Relaxed structures from a DFT study of these cases:
- bis(ethylcyclopentadienyl)ruthenium adsorbed on a full inhibitor layer of (dimethylamino)trimethylsilane (bound by SiMe3(NMe2) + H* → SiC3H9* + C2H7N; 2.5 per nm²) on amorphous Si2N2O with 1.7 NH2, 3.4 OH and 3.4 NH per nm²
- the reaction N-H* + Ru(EtCp)2 → N-Ru(EtCp)* + EtCpH (Ru(EtCp)2 = bis(ethylcyclopentadienyl)ruthenium) at a full inhibitor layer of (dimethylamino)trimethylsilane (bound by SiMe3(NMe2) + H* → SiC3H9* + C2H7N; 2.5 per nm²) on amorphous Si2N2O with 1.7 NH2, 3.4 OH and 3.4 NH per nm²
- the reaction O-H* + Ru(EtCp)2 → O-Ru(EtCp)* + EtCpH (Ru(EtCp)2 = bis(ethylcyclopentadienyl)ruthenium) at a full inhibitor layer of (dimethylamino)trimethylsilane (bound by SiMe3(NMe2) + H* → SiC3H9* + C2H7N; 2.5 per nm²) on amorphous Si2N2O with 1.7 NH2, 3.4 OH and 3.4 NH per nm²
- the reaction O-[C3H9Si]* + Ru(EtCp)2 → O-Ru(EtCp)* + [C3H9Si]EtCp (Ru(EtCp)2 = bis(ethylcyclopentadienyl)ruthenium) at a full inhibitor layer of (dimethylamino)trimethylsilane (bound by SiMe3(NMe2) + H* → SiC3H9* + C2H7N; 2.5 per nm²) on amorphous Si2N2O with 1.7 NH2, 3.4 OH and 3.4 NH per nm²
- bis(ethylcyclopentadienyl)ruthenium adsorbed on a full inhibitor layer of (dimethylamino)trimethylsilane (bound by SiMe3(NMe2) + H* → SiC3H9* + C2H7N; 2.5 per nm²), less one molecule per cell, on amorphous Si2N2O with 1.7 NH2, 3.4 OH and 3.4 NH per nm²
- the reaction O-H* + Ru(EtCp)2 → O-Ru(EtCp)* + EtCpH (Ru(EtCp)2 = bis(ethylcyclopentadienyl)ruthenium) at a full inhibitor layer of (dimethylamino)trimethylsilane (bound by SiMe3(NMe2) + H* → SiC3H9* + C2H7N; 2.5 per nm²), less one molecule per cell, on amorphous Si2N2O with 1.7 NH2, 3.4 OH and 3.4 NH per nm²
- the reaction N-H* + Ru(EtCp)2 → N-Ru(EtCp)* + EtCpH (Ru(EtCp)2 = bis(ethylcyclopentadienyl)ruthenium) at a full inhibitor layer of (dimethylamino)trimethylsilane (bound by SiMe3(NMe2) + H* → SiC3H9* + C2H7N; 2.5 per nm²), less one molecule per cell, on amorphous Si2N2O with 1.7 NH2, 3.4 OH and 3.4 NH per nm²
- the reaction O-[C3H9Si]* + Ru(EtCp)2 → O-Ru(EtCp)* + [C3H9Si]EtCp (Ru(EtCp)2 = bis(ethylcyclopentadienyl)ruthenium) at a full inhibitor layer of (dimethylamino)trimethylsilane (bound by SiMe3(NMe2) + H* → SiC3H9* + C2H7N; 2.5 per nm²), less one molecule per cell, on amorphous Si2N2O with 1.7 NH2, 3.4 OH and 3.4 NH per nm²

They can include metastable forms and reference structures, such as a clean host or a free molecule. Learned potentials proposed many of the starting structures, and made any amorphous part.

A slab (C6H40N38O18Si37), relaxed in r2SCAN+rVV10 with the first 43 atoms held:
139
Lattice="10.922 0 0 0.0679 10.7905 0 0 0 27.5" pbc="T T F"
H 0.708 9.594 6
H 10.115 7.177 6.79
N 0.896 10.101 6.853
H 7.609 5.787 6.981
H 4.85 7.588 7.139
H 3.106 3.447 7.18
H 0.412 4.178 7.151
H 6.426 8.573 7.28
H 3.903 5.499 7.486
H 7.761 3.693 7.649
O 9.733 1.228 7.785
H 4.053 0.94 7.923
N 7.094 8.241 7.956
Si 10.594 10.637 7.956
N 2.712 3.195 8.079
Si 4.576 6.609 8.206
Si 7.427 6.565 8.23
Si 10.137 7.73 8.165
N 9.49 9.339 8.226
N 7.232 0.273 8.261
Si 1.631 9.395 8.302
H 3.095 9.39 8.338
N 7.762 3.069 8.437
Si 1.142 3.917 8.402
H 6.286 0.528 8.525
Si 8.35 1.501 8.583
N 0.922 7.84 8.628
Si 3.59 1.934 8.909
Si 7.85 9.495 8.861
N 6.018 6.035 9.082
N 8.939 6.819 9.06
N 0.775 10.541 9.269
N 3.588 7.161 9.469
O 0.424 2.97 9.571
N 1.164 5.246 9.554
Si 1.85 6.815 9.665
O 4.874 2.335 9.835
O 2.588 1.441 10.069
Si 8.107 3.356 10.133
N 8.503 1.684 10.305
N 9.365 4.446 10.44
Si 9.002 6.091 10.548
Si 0.161 4.258 10.594
Si 1.461 0.439 10.608
N 7.649 9.66 10.607
Si 6.164 5.467 10.729
N 6.685 3.83 10.954
Si 3.833 7.169 11.184
Si 7.763 0.54 11.256
Si 5.556 2.577 11.298
O 10.342 6.604 11.283
N 2.103 7.251 11.347
O 2.457 10.031 11.262
N 7.522 6.312 11.392
O 4.796 5.887 11.498
N 0.446 1.04 11.895
N 6.266 1.117 11.974
O 4.39 8.362 12.137
Si 1.812 8.779 12.06
N 0.14 9.107 12.062
O 4.59 3.386 12.308
N 0.428 4.013 12.322
Si 7.963 9.204 12.308
Si 10.429 7.639 12.54
N 8.801 10.724 12.529
Si 10.469 10.612 12.674
Si 0.853 2.415 12.882
Si 8.011 6.413 13.035
N 8.832 7.914 12.966
N 2.47 2.239 13.349
Si 5.925 0.167 13.442
N 6.63 9.318 13.393
Si 3.712 3.365 13.648
N 8.988 5.146 13.735
Si 10.744 5.07 13.697
N 0.364 6.739 13.694
N 2.313 8.672 13.713
Si 3.991 8.961 13.655
N 4.317 10.662 13.739
O 3.218 4.79 14.23
O 10.927 2.133 14.282
N 6.898 6.452 14.318
O 10.725 10.454 14.298
Si 3.273 1.116 14.41
O 6.632 0.937 14.715
Si 6.459 8.101 14.697
O 6.811 3.686 14.822
Si 1.368 7.675 14.761
N 4.432 2.369 14.854
N 4.784 8.192 14.947
Si 7.721 5.032 14.975
N 0.594 4.563 15.141
Si 0.352 0.847 15.225
Si 6.07 2.332 15.359
H 4.263 7.438 15.388
N 2.041 0.619 15.489
H 0.296 3.685 15.535
Si 2.203 5.016 15.516
H 10.766 9.088 15.478
N 2.329 6.696 15.794
O 0.486 8.487 15.884
O 7.399 8.533 15.971
H 7.559 9.48 16.038
H 2.302 10.617 16.093
O 10.476 0.922 16.608
N 8.176 5.157 16.599
O 2.615 4.196 16.845
H 2.106 6.943 16.752
H 8.753 5.936 16.882
N 6.424 2.234 17.03
H 8.421 4.31 17.091
H 5.466 5.078 17.138
H 6.157 1.388 17.513
H 6.214 3.033 17.61
H 4.691 6.493 17.815
C 4.913 5.439 18.007
Si 10.475 0.689 18.241
H 9.043 9.514 18.171
H 1.184 9.586 18.209
H 8.067 0.239 18.292
H 3.937 2.098 18.329
Si 3.339 4.484 18.3
H 1.997 0.309 18.493
H 0.259 3.026 18.556
C 9.019 10.497 18.649
C 1.156 10.545 18.735
H 9.444 2.85 18.838
H 5.594 5.407 18.862
C 10.419 2.386 19.01
H 2.046 6.512 18.995
C 3.61 2.816 19.084
C 2.202 5.501 19.382
H 2.678 2.443 19.517
H 1.223 5.032 19.496
H 8.909 10.344 19.726
H 1.165 10.341 19.809
H 4.357 2.847 19.882
H 10.592 2.365 20.089
H 2.636 5.608 20.38

A slab (C6H40N38O18Si37), relaxed in r2SCAN+rVV10 with the first 43 atoms held:
139
Lattice="10.922 0 0 0.0679 10.7905 0 0 0 27.5" pbc="T T F"
H 0.708 9.594 6
H 10.115 7.177 6.79
N 0.896 10.101 6.853
H 7.609 5.787 6.981
H 4.85 7.588 7.139
H 3.106 3.447 7.18
H 0.412 4.178 7.151
H 6.426 8.573 7.28
H 3.903 5.499 7.486
H 7.761 3.693 7.649
O 9.733 1.228 7.785
H 4.053 0.94 7.923
N 7.094 8.241 7.956
Si 10.594 10.637 7.956
N 2.712 3.195 8.079
Si 4.576 6.609 8.206
Si 7.427 6.565 8.23
Si 10.137 7.73 8.165
N 9.49 9.339 8.226
N 7.232 0.273 8.261
Si 1.631 9.395 8.302
H 3.095 9.39 8.338
N 7.762 3.069 8.437
Si 1.142 3.917 8.402
H 6.286 0.528 8.525
Si 8.35 1.501 8.583
N 0.922 7.84 8.628
Si 3.59 1.934 8.909
Si 7.85 9.495 8.861
N 6.018 6.035 9.082
N 8.939 6.819 9.06
N 0.775 10.541 9.269
N 3.588 7.161 9.469
O 0.424 2.97 9.571
N 1.164 5.246 9.554
Si 1.85 6.815 9.665
O 4.874 2.335 9.835
O 2.588 1.441 10.069
Si 8.107 3.356 10.133
N 8.503 1.684 10.305
N 9.365 4.446 10.44
Si 9.002 6.091 10.548
Si 0.161 4.258 10.594
Si 1.46 0.44 10.608
N 7.652 9.655 10.607
Si 6.163 5.466 10.73
N 6.684 3.828 10.954
Si 7.762 0.536 11.249
Si 3.834 7.172 11.185
Si 5.557 2.572 11.298
O 10.341 6.603 11.283
N 2.103 7.253 11.347
O 2.456 10.033 11.262
N 7.523 6.31 11.392
O 4.795 5.887 11.5
N 0.446 1.043 11.894
N 6.259 1.104 11.954
O 4.389 8.368 12.136
Si 1.81 8.782 12.059
N 0.139 9.108 12.058
O 4.601 3.37 12.327
N 0.431 4.013 12.322
Si 7.963 9.205 12.311
Si 10.429 7.641 12.538
N 8.8 10.724 12.525
Si 10.468 10.613 12.671
Si 0.853 2.414 12.886
Si 8.008 6.414 13.036
N 8.833 7.913 12.967
Si 5.931 0.17 13.434
N 2.469 2.233 13.359
N 6.631 9.318 13.398
Si 3.709 3.362 13.658
N 8.992 5.149 13.74
Si 10.749 5.07 13.693
N 0.368 6.74 13.689
N 2.311 8.679 13.712
Si 3.99 8.971 13.653
N 4.322 10.672 13.754
O 3.214 4.791 14.231
O 10.922 2.133 14.281
N 6.891 6.443 14.31
O 10.726 10.452 14.294
Si 3.266 1.116 14.432
O 6.661 0.985 14.659
Si 6.451 8.087 14.696
O 6.779 3.702 14.845
Si 1.368 7.678 14.758
N 4.407 2.381 14.895
N 4.777 8.19 14.941
Si 7.735 5.015 14.969
N 0.594 4.565 15.138
Si 0.341 0.848 15.224
Si 6.045 2.324 15.364
H 4.249 7.439 15.379
N 2.029 0.623 15.505
Si 2.199 5.018 15.515
H 10.751 9.074 15.482
H 0.244 3.739 15.594
N 2.332 6.699 15.792
O 0.48 8.48 15.883
O 7.373 8.491 15.992
H 2.292 10.638 16.128
H 7.363 9.429 16.207
N 8.366 5.063 16.54
O 10.449 0.912 16.603
H 2.1 6.945 16.749
H 8.962 5.841 16.786
O 2.604 4.205 16.852
N 6.285 2.068 17.039
H 5.472 4.892 17.035
H 7.224 1.812 17.313
H 7.776 4.802 17.314
H 5.892 2.705 17.713
H 4.837 6.388 17.696
C 4.996 5.329 17.917
H 9.126 9.429 18.111
Si 10.456 0.66 18.232
H 1.209 9.595 18.213
Si 3.374 4.472 18.282
H 8.032 0.053 18.359
H 3.922 2.054 18.378
H 1.988 0.341 18.477
C 9.052 10.384 18.638
H 9.436 2.865 18.71
H 0.269 2.961 18.672
C 1.161 10.559 18.728
H 5.7 5.274 18.753
C 10.351 2.349 19.014
H 2.203 6.571 18.983
C 3.592 2.81 19.093
C 2.323 5.559 19.378
H 2.639 2.475 19.511
H 1.326 5.132 19.515
H 9.006 10.169 19.709
H 1.18 10.367 19.804
H 4.314 2.843 19.914
H 10.377 2.311 20.105
H 2.78 5.656 20.367

A slab (C20H58N38O18RuSi37), relaxed in r2SCAN+rVV10 with the first 43 atoms held:
172
Lattice="10.922 0 0 0.0679 10.7905 0 0 0 30" pbc="T T F"
H 0.708 9.594 6
H 10.115 7.177 6.79
N 0.896 10.101 6.853
H 7.609 5.787 6.981
H 4.85 7.588 7.139
H 3.106 3.447 7.18
H 0.412 4.178 7.151
H 6.426 8.573 7.281
H 3.903 5.499 7.486
H 7.761 3.693 7.649
O 9.733 1.228 7.785
H 4.053 0.94 7.923
N 7.094 8.241 7.956
Si 10.594 10.637 7.956
N 2.712 3.195 8.079
Si 4.576 6.609 8.206
Si 7.427 6.565 8.23
Si 10.137 7.73 8.165
N 9.49 9.339 8.226
N 7.232 0.273 8.261
Si 1.631 9.395 8.302
H 3.095 9.39 8.338
N 7.762 3.069 8.437
Si 1.142 3.917 8.402
H 6.286 0.528 8.525
Si 8.35 1.501 8.583
N 0.922 7.84 8.628
Si 3.59 1.934 8.909
Si 7.85 9.495 8.861
N 6.018 6.035 9.082
N 8.939 6.819 9.06
N 0.775 10.541 9.269
N 3.588 7.161 9.469
O 0.424 2.97 9.571
N 1.164 5.246 9.554
Si 1.85 6.815 9.665
O 4.874 2.335 9.835
O 2.588 1.441 10.069
Si 8.107 3.356 10.133
N 8.503 1.684 10.305
N 9.365 4.446 10.44
Si 9.002 6.091 10.548
Si 0.161 4.258 10.594
Si 1.459 0.445 10.609
N 7.651 9.653 10.597
Si 6.161 5.459 10.727
N 6.679 3.824 10.956
Si 7.757 0.536 11.245
Si 3.833 7.158 11.179
O 2.462 10.028 11.235
Si 5.546 2.575 11.316
O 10.346 6.601 11.277
N 2.102 7.249 11.346
N 7.524 6.306 11.377
O 4.785 5.866 11.49
N 0.468 1.042 11.924
N 6.256 1.099 11.95
Si 1.812 8.788 12.038
O 4.399 8.353 12.119
N 0.139 9.111 12.06
N 0.436 4.004 12.335
Si 7.967 9.193 12.287
O 4.62 3.354 12.4
Si 10.429 7.639 12.531
N 8.799 10.716 12.514
Si 10.465 10.615 12.673
Si 0.879 2.415 12.928
Si 8.016 6.391 13.017
N 8.83 7.902 12.958
Si 5.936 0.155 13.422
N 2.492 2.231 13.418
N 6.627 9.298 13.358
Si 4.002 8.955 13.632
Si 10.751 5.071 13.701
N 0.37 6.743 13.681
N 2.318 8.703 13.683
N 4.33 10.648 13.741
Si 3.759 3.32 13.764
N 8.993 5.147 13.754
N 6.829 6.384 14.218
O 0.032 2.122 14.339
O 10.684 10.455 14.306
Si 3.285 1.075 14.457
O 3.292 4.711 14.451
Si 6.459 8.037 14.618
O 6.66 0.915 14.674
O 6.807 3.59 14.706
Si 1.373 7.7 14.715
Si 7.65 4.964 14.913
N 4.794 8.171 14.922
N 4.434 2.297 14.975
N 0.617 4.58 15.139
Si 0.355 0.81 15.251
H 4.28 7.379 15.301
Si 6.097 2.277 15.435
H 10.768 9.104 15.434
N 2.038 0.539 15.502
H 0.25 3.77 15.614
Si 2.185 5.072 15.619
N 2.363 6.758 15.719
O 7.492 8.413 15.844
O 0.504 8.519 15.843
H 7.782 9.331 15.81
H 2.265 10.464 16.006
H 5.757 10.372 16.318
N 8.041 5.052 16.548
O 10.519 0.808 16.674
H 2.401 7.138 16.654
H 8.352 5.907 16.981
N 6.489 2.278 17.078
H 7.494 2.129 17.164
H 7.536 4.429 17.165
O 2.367 4.546 17.159
H 10.76 6.489 17.317
C 5.743 10.262 17.387
H 5.502 4.241 17.824
H 3.566 10.153 17.801
H 10.258 4.904 17.89
H 9.386 8.978 17.878
H 7.912 10.264 17.948
H 3.276 2.778 18.1
C 10.857 5.782 18.143
C 4.574 10.16 18.176
Si 10.594 0.366 18.265
H 0.135 8.752 18.306
C 6.884 10.212 18.253
H 2.036 1.188 18.413
Si 1.699 5.307 18.492
H 3.695 6.86 18.486
C 10.182 9.368 18.511
H 2.184 7.767 18.597
Ru 5.584 1.192 18.673
C 4.145 2.798 18.734
C 5.065 3.988 18.79
C 2.693 6.854 18.921
C 1.394 0.507 18.97
H 8.464 1.517 18.99
H 9.871 2.594 18.957
H 10.424 6.243 19.038
H 1.947 10.321 19.004
C 9.536 1.58 19.195
H 8.046 3.904 19.155
H 4.584 4.897 19.192
C 4.99 10.052 19.537
H 9.896 9.208 19.555
C 6.417 10.079 19.589
H 1.251 3.216 19.776
C 6.078 3.488 19.786
H 7.209 5.252 19.863
H 1.332 0.867 20.001
C 4.245 2.107 19.979
C 1.652 4.206 19.995
C 7.381 4.175 19.984
H 2.811 6.931 20.006
H 7.979 7.921 20.197
H 9.678 1.44 20.27
H 4.339 9.973 20.397
H 3.497 1.492 20.453
H 2.619 4.078 20.479
C 5.505 2.496 20.565
H 0.975 4.686 20.71
H 8.197 10.389 20.708
C 7.243 9.869 20.814
C 7.484 8.375 21.058
H 6.538 7.851 21.209
C 8.067 3.9 21.313
H 9.041 4.393 21.356
H 5.928 2.075 21.468
H 8.232 2.832 21.458
H 6.736 10.305 21.68
H 8.108 8.215 21.939
H 7.464 4.265 22.147

A slab (C13H48N38O18RuSi37), relaxed in r2SCAN+rVV10 with the first 43 atoms held:
155
Lattice="10.922 0 0 0.0679 10.7905 0 0 0 30" pbc="T T F"
H 0.708 9.594 6
H 10.115 7.177 6.79
N 0.896 10.101 6.853
H 7.609 5.787 6.981
H 4.85 7.588 7.139
H 3.106 3.447 7.18
H 0.412 4.178 7.151
H 6.426 8.573 7.281
H 3.903 5.499 7.486
H 7.761 3.693 7.649
O 9.733 1.228 7.785
H 4.053 0.94 7.923
N 7.094 8.241 7.956
Si 10.594 10.637 7.956
N 2.712 3.195 8.079
Si 4.576 6.609 8.206
Si 7.427 6.565 8.23
Si 10.137 7.73 8.165
N 9.49 9.339 8.226
N 7.232 0.273 8.261
Si 1.631 9.395 8.302
H 3.095 9.39 8.338
N 7.762 3.069 8.437
Si 1.142 3.917 8.402
H 6.286 0.528 8.525
Si 8.35 1.501 8.583
N 0.922 7.84 8.628
Si 3.59 1.934 8.909
Si 7.85 9.495 8.861
N 6.018 6.035 9.082
N 8.939 6.819 9.06
N 0.775 10.541 9.269
N 3.588 7.161 9.469
O 0.424 2.97 9.571
N 1.164 5.246 9.554
Si 1.85 6.815 9.665
O 4.874 2.335 9.835
O 2.588 1.441 10.069
Si 8.107 3.356 10.133
N 8.503 1.684 10.305
N 9.365 4.446 10.44
Si 9.002 6.091 10.548
Si 0.161 4.258 10.594
Si 1.457 0.444 10.609
N 7.657 9.651 10.601
Si 6.164 5.463 10.731
N 6.683 3.826 10.955
Si 7.761 0.533 11.244
Si 3.833 7.166 11.18
O 2.458 10.032 11.247
Si 5.556 2.569 11.3
O 10.343 6.603 11.282
N 2.101 7.251 11.345
N 7.526 6.306 11.395
O 4.792 5.88 11.498
N 0.454 1.042 11.913
N 6.252 1.093 11.934
Si 1.81 8.786 12.046
O 4.391 8.372 12.113
N 0.139 9.111 12.065
N 0.436 4.008 12.332
Si 7.967 9.202 12.3
O 4.609 3.347 12.354
Si 10.433 7.64 12.538
N 8.8 10.723 12.519
Si 10.465 10.615 12.682
Si 0.86 2.412 12.912
Si 8.023 6.411 13.035
N 8.837 7.915 12.967
Si 5.919 0.167 13.414
N 2.473 2.232 13.398
N 6.622 9.315 13.368
Si 3.993 8.967 13.629
Si 3.734 3.338 13.699
Si 10.772 5.068 13.709
N 0.376 6.74 13.687
N 2.315 8.69 13.693
N 9.012 5.154 13.757
N 4.314 10.664 13.754
O 10.925 2.134 14.314
O 3.261 4.776 14.27
N 6.894 6.442 14.297
O 10.698 10.46 14.312
Si 3.262 1.1 14.46
O 6.644 0.975 14.633
Si 1.38 7.687 14.736
Si 6.456 8.086 14.661
O 6.762 3.708 14.756
N 4.416 2.344 14.937
Si 7.722 5.005 14.949
N 4.78 8.171 14.906
N 0.638 4.572 15.159
Si 0.318 0.841 15.259
H 4.255 7.403 15.318
Si 6.081 2.331 15.369
N 2.012 0.602 15.53
Si 2.245 5.04 15.544
H 10.755 9.071 15.473
H 0.307 3.723 15.589
N 2.362 6.728 15.756
O 0.504 8.492 15.866
O 7.377 8.541 15.942
H 7.408 9.497 16.081
H 2.263 10.59 16.124
N 8.318 5.034 16.543
O 10.425 0.898 16.647
H 4.933 9.854 16.592
H 9.03 5.728 16.735
H 2.192 7.015 16.712
O 2.688 4.332 16.937
H 5.387 5.44 16.938
N 6.562 2.261 16.998
H 7.444 2.762 17.095
H 7.644 5.016 17.296
H 4.712 6.968 17.511
C 5.063 10.141 17.627
C 4.92 5.935 17.796
H 3.539 1.036 17.926
H 8.976 9.229 17.867
H 10.676 8.844 18.123
Si 10.243 0.498 18.239
C 4.281 0.368 18.339
Ru 6.304 0.832 18.318
Si 3.397 4.973 18.294
H 6.657 8.719 18.315
C 9.864 9.499 18.442
H 8.653 2.453 18.464
H 5.649 5.959 18.611
H 1.811 6.935 18.637
C 5.971 9.517 18.558
H 1.296 1.852 18.837
H 1.684 0.131 18.88
C 8.89 1.55 19.022
H 4.668 2.989 18.98
C 0.917 0.867 19.121
H 7.987 0.908 19.248
C 2.167 6.065 19.193
C 3.883 3.6 19.434
H 1.287 5.485 19.485
H 9.652 9.302 19.498
C 4.757 0.352 19.704
H 3.043 2.952 19.689
C 5.801 10.113 19.839
H 9.202 1.867 20.021
H 2.628 6.446 20.109
H 0.779 0.854 20.205
H 4.279 4.017 20.365
H 4.435 1.022 20.486
H 7.524 9.342 20.797
C 6.542 9.733 21.082
H 7.139 0.931 21.636
H 6.016 8.898 21.562
C 6.634 0.075 22.089
H 5.666 0.419 22.455
H 7.284 10.541 22.952

A slab (C20H58N38O18RuSi37), relaxed in r2SCAN+rVV10 with the first 43 atoms held:
172
Lattice="10.922 0 0 0.0679 10.7905 0 0 0 30" pbc="T T F"
H 0.708 9.594 6
H 10.115 7.177 6.79
N 0.896 10.101 6.853
H 7.609 5.787 6.981
H 4.85 7.588 7.139
H 3.106 3.447 7.18
H 0.412 4.178 7.151
H 6.426 8.573 7.281
H 3.903 5.499 7.486
H 7.761 3.693 7.649
O 9.733 1.228 7.785
H 4.053 0.94 7.923
N 7.094 8.241 7.956
Si 10.594 10.637 7.956
N 2.712 3.195 8.079
Si 4.576 6.609 8.206
Si 7.427 6.565 8.23
Si 10.137 7.73 8.165
N 9.49 9.339 8.226
N 7.232 0.273 8.261
Si 1.631 9.395 8.302
H 3.095 9.39 8.338
N 7.762 3.069 8.437
Si 1.142 3.917 8.402
H 6.286 0.528 8.525
Si 8.35 1.501 8.583
N 0.922 7.84 8.628
Si 3.59 1.934 8.909
Si 7.85 9.495 8.861
N 6.018 6.035 9.082
N 8.939 6.819 9.06
N 0.775 10.541 9.269
N 3.588 7.161 9.469
O 0.424 2.97 9.571
N 1.164 5.246 9.554
Si 1.85 6.815 9.665
O 4.874 2.335 9.835
O 2.588 1.441 10.069
Si 8.107 3.356 10.133
N 8.503 1.684 10.305
N 9.365 4.446 10.44
Si 9.002 6.091 10.548
Si 0.161 4.258 10.594
Si 1.45 0.451 10.604
N 7.645 9.665 10.633
Si 6.165 5.471 10.733
N 6.687 3.831 10.955
Si 3.842 7.189 11.175
Si 7.761 0.543 11.272
Si 5.564 2.568 11.297
O 10.343 6.619 11.273
N 2.107 7.269 11.343
O 2.453 10.053 11.258
N 7.523 6.324 11.386
O 4.802 5.908 11.503
N 0.42 1.048 11.886
N 6.276 1.123 12.022
Si 1.806 8.801 12.044
O 4.413 8.413 12.079
N 0.135 9.128 12.07
O 4.561 3.397 12.248
N 0.454 4.027 12.31
Si 7.942 9.219 12.369
Si 10.428 7.654 12.53
N 8.79 10.74 12.56
Si 10.457 10.625 12.69
Si 0.839 2.422 12.857
Si 8.02 6.436 13.023
N 8.841 7.927 12.977
N 2.454 2.227 13.304
Si 5.958 0.169 13.524
N 6.667 9.312 13.537
Si 3.685 3.37 13.579
Si 4.013 8.961 13.61
Si 10.778 5.093 13.672
N 9.034 5.155 13.659
N 0.379 6.764 13.682
N 2.324 8.709 13.682
N 4.334 10.66 13.772
O 3.219 4.814 14.137
O 10.917 2.17 14.269
N 6.934 6.411 14.322
O 10.723 10.494 14.326
Si 3.265 1.127 14.379
O 6.884 3.622 14.597
Si 1.39 7.709 14.725
O 6.592 0.976 14.812
N 4.402 2.397 14.794
Si 7.766 4.961 14.861
Si 6.42 8.016 14.859
N 4.729 8.094 14.859
N 0.634 4.586 15.129
Si 0.349 0.904 15.235
Si 6.025 2.43 15.308
H 4.15 7.395 15.318
H 0.389 3.66 15.442
Si 2.259 5.048 15.447
N 2.038 0.686 15.495
H 10.821 9.133 15.473
N 2.351 6.72 15.739
O 0.537 8.521 15.871
H 4.92 10.343 16.158
H 2.316 10.748 16.168
O 7.029 8.222 16.331
N 8.29 4.92 16.481
O 10.516 1.073 16.642
H 8.859 4.117 16.728
H 2.172 6.952 16.707
O 2.807 4.283 16.768
H 8.776 5.763 16.759
N 6.212 2.683 16.988
H 8.659 9.627 17.136
H 6.637 3.568 17.241
C 4.907 10.216 17.227
H 3.193 8.799 17.513
H 5.405 2.504 17.566
H 10.093 8.87 17.814
H 6.673 0.492 17.874
H 6.427 5.914 17.903
C 4.021 9.343 17.943
H 0.43 3.036 17.968
C 9.357 9.66 17.977
Si 10.126 0.505 18.145
Ru 5.986 8.563 18.092
C 5.89 10.675 18.135
H 10.923 4.729 18.192
H 8.106 1.918 18.321
H 8.926 7.111 18.295
Si 2.431 4.395 18.365
C 0.647 3.925 18.56
H 3.551 6.613 18.575
C 6.814 6.594 18.651
H 1.791 6.781 18.738
H 1.471 10.306 18.684
H 3.572 2.252 18.856
H 8.784 9.42 18.88
C 8.975 1.724 18.956
C 2.651 6.149 18.986
C 8.284 6.59 19.012
C 0.773 0.286 19.138
H 8.641 5.552 19.056
H 1.367 1.197 19.22
H 9.441 2.682 19.177
C 3.565 3.255 19.296
H 4.588 3.639 19.299
C 4.397 9.376 19.323
C 5.578 10.169 19.454
H 0.383 3.719 19.599
C 6.098 7.063 19.763
H 8.615 1.308 19.9
H 5.081 6.791 20.005
H 2.736 6.153 20.077
H 3.904 8.847 20.124
H 0.6 10.742 20.152
H 6.244 1.894 20.281
H 3.25 3.157 20.338
C 8.326 7.215 20.379
H 10.74 5.802 20.453
H 10.182 8.231 20.494
H 7.349 10.397 20.607
C 6.272 10.557 20.716
C 7.068 7.449 20.797
C 5.924 1.225 21.082
C 9.592 7.529 21.099
H 4.857 1.385 21.244
C 10.452 6.295 21.382
H 5.942 9.903 21.526
H 6.803 7.87 21.758
H 0.444 6.57 21.912
H 6.457 1.506 21.992
H 9.907 5.571 21.991
H 9.356 8.042 22.036
